{"compound": "Li₂Ni₂Tc₂O₇", "space_group": "C2/m", "method": "r2SCAN+U", "net magnetic moment [μB per atom]": 0.00}
{"compound": "EuRu₂", "space_group": "Fd3̄m", "method": "DFT-r2SCAN", "shear modulus [GPa]": 35, "Young's modulus [GPa]": 96}
{"compound": "CaInAlTe4", "space_group": "I-4", "method": "r2SCAN+rVV10", "density [g/cm³]": 4.64, "energy above competing phases [meV/atom]": 74, "cohesive energy [eV/atom]": 3.47}
{"compound": "K₂FeSiO₄", "space_group": "I4̄", "method": "r2SCAN+rVV10", "remark": "the magnetic order is undecided", "net magnetic moment [μB per atom]": 0.50}
{"compound": "Li₂Co₂(PO₄)(P₂O₇)", "space_group": "Cm", "system": "element: Li", "method": "r2SCAN+U", "energy above rivals once emptied of Li [meV per atom]": 89}
{"compound": "SrCuBS₃", "space_group": "C2/m", "method": "DFT-r2SCAN", "density [g/cm³]": 3.36, "cohesive energy [eV/atom]": 4.53}
{"compound": "MgCu₄As₂", "space_group": "R3̄m", "method": "DFT-r2SCAN", "density [g/cm³]": 6.87, "energy above competing phases [meV/atom]": 67, "cohesive energy [eV/atom]": 3.42, "states at Fermi level [per eV per atom]": 0.21}
{"compound": "CaYFeTe₄", "space_group": "Pmm2", "method": "DFT-r2SCAN", "formation energy [eV per atom]": -1.08}
{"compound": "ThNi₂Si₂", "space_group": "I4/mmm", "method": "DFT-r2SCAN", "net magnetic moment [μB per atom]": 0.00}
{"compound": "(SF₂)(N₃S₃F₃)", "space_group": "P1", "method": "r2SCAN+D4", "net magnetic moment [μB per atom]": 0.00}
{"compound": "ScTi₂Nb", "space_group": "Fm3̄m", "method": "DFT-PBE", "density [g/cm³]": 5.17, "energy above competing phases [meV/atom]": 136, "cohesive energy [eV/atom]": 5.28, "states at Fermi level [per eV per atom]": 1.80}
{"compound": "TiRuAs", "space_group": "Pnma", "method": "DFT-r2SCAN", "lowest plasma frequency of any direction [eV]": 2.25, "highest plasma frequency of any direction [eV]": 3.06, "root-mean-square Fermi velocity [10⁵ m/s]": 2.25, "resistivity times mean free path [10⁻¹⁶ Ω m²]": 17.5, "resistivity times mean free path, along the best axis [10⁻¹⁶ Ω m²]": 13.3, "resistivity times mean free path, along the worst axis [10⁻¹⁶ Ω m²]": 21.2}
{"compound": "Zn2Pt3O8", "space_group": "R3m", "method": "DFT-r2SCAN", "density [g/cm³]": 8.69, "energy above competing phases [meV/atom]": 62, "cohesive energy [eV/atom]": 4.17}
{"compound": "ThTaN₃", "space_group": "Pnma", "method": "DFT-r2SCAN", "density [g/cm³]": 11.54, "energy above competing phases [meV/atom]": -174, "cohesive energy [eV/atom]": 7.36}
{"compound": "CoIn", "space_group": "P6/mmm", "method": "DFT-r2SCAN", "net magnetic moment [μB per atom]": 0.80}
{"compound": "rutile FeF2", "space_group": "P42/mnm", "method": "DFT-PBE", "largest atomic moment [μB]": 3.31, "magnetisation [T]": 0.00, "lead of parallel spins over the best other order [meV per magnetic atom]": -49, "experiment": "ordered moment 4 μB (for Fe, 23 K); FeF2 (amorphous): saturation moment per atom 1.3 μB (film, approximate; saturated at high field, below 21 K, magnetization)"}
{"compound": "KAsSeS", "space_group": "Cm", "method": "DFT-r2SCAN", "density [g/cm³]": 3.21, "energy above competing phases [meV/atom]": 33, "cohesive energy [eV/atom]": 3.02}
{"compound": "RbSb₂O₃Br", "space_group": "R3m", "method": "r2SCAN+rVV10", "formation energy [eV per atom]": -1.57}
{"compound": "K₂Mn₄GeSe₃", "space_group": "Amm2", "method": "r2SCAN+rVV10", "largest atomic moment [μB]": 3.97, "magnetisation [T]": 0.00, "lead of parallel spins over the best other order [meV per magnetic atom]": -427}
{"compound": "Sr8Ni8O23", "space_group": "Pm", "method": "r2SCAN+U", "largest atomic moment [μB]": 0.75, "magnetisation [T]": 0.00, "lead of parallel spins over the best other order [meV per magnetic atom]": -28}
{"compound": "K4CuO2Br2", "space_group": "Ibam", "method": "r2SCAN+rVV10", "computed band gap [eV]": 1.04}
{"compound": "Ag₃SbS₄", "space_group": "P3₁21", "method": "DFT-r2SCAN", "volume [Å³ per atom]": 23.2}
{"compound": "Cs2MnTiBr6", "space_group": "P4/mmm", "method": "r2SCAN+U+rVV10", "net magnetic moment [μB per atom]": 0.00}
{"compound": "MgPb₅", "space_group": "Cmcm", "method": "DFT-r2SCAN", "volume [Å³ per atom]": 38.7}